O/Ni(1 ML)/Cu(111) (ε = +3%) was studied in BEEF-vdW (Quantum ESPRESSO, free layers: 2, k points: 12, layers: 4), where its energy of adsorption of additional oxygen from 1/2 up to 1 monolayer coverage equals -0.52 eV.
Within r2SCAN (our DFT code, four layers), atomic oxygen on a Pt monolayer on Pd/Pt(111) at a strain of +4% is found to have an energy of adsorption of additional oxygen from 1/2 up to 1 monolayer coverage of -0.04 eV.
O/Co(1 ML)/Ir(111) (ε = -4.8%) was studied in RPA (GPAW, free layers: 2, layers: 4), where its energy of adsorption of additional oxygen from 1/2 up to 1 monolayer coverage equals -1.19 eV.